- CoPtNi2Ag4 (space group #107): PBEsol total magnetic moment per atom 0.32 μB/atom
- Cs3RuO4 (space group I4/mmm): r2SCAN total magnetic moment per atom 0.12 μB/atom